r²SCAN+rVV10 run on CaZn2As2(10-11) slab [P-3m1] (remark: about 0.4 eV more on a face of like energy) finished: semilocal EA = 2.94 eV, semilocal ionization energy = 3.89 eV